- magnesite (MgCO3) in R-3c, +0.8% biaxial strain in the (10-10) plane: PET-MAD-S 1.6 (machine-learned potential) E(ε) − E(0) 0.837 meV/atom, average in-plane stress (tensile positive) 1.757 GPa
- tetragonal barium dioxide in I4/mmm, No. 139, -1.2% biaxial strain in the (001) plane: PBEsol E(ε) − E(0) 3.274 meV/atom, average in-plane stress (tensile positive) -2.497 GPa